Computed values

With DFT-r2SCAN, we obtain for Nb3O8Ta (space group P2/m, no. 10) an atomic volume of 11.8 A^3/atom.
Calculations on Mo4N6RuZr (space group P3m1, no. 156) (+2% uniaxial strain along [1-100]) with DFT-PBE yield a c of 16.97 Å, a crystallographic density D_x of 8.713 g/cc, a mean distance to the closest neighbouring atom of 2.157 Å, a minimum distance from Ru to its nearest neighbors of 2.073 Å, a longest Ru bond length in the first coordination shell of 2.268 Å and an average transverse strain of -0.553 %.
Calculations on FOSb (space group P21/c, no. 14) with PBE+D3(BJ) yield an energy relative to the Pnma phase of 43.19 meV/atom.
Calculations on Ti3C2Ge (space group P63/mmc) (+1.6% biaxial strain in the (0001) plane) with DFT-r2SCAN (remark: doubtful: the average over energy may be far from the value at the Fermi level itself, and can even change the other way) yield a density of states within about 0.4 eV of the Fermi energy of 0.303 states/eV per atom.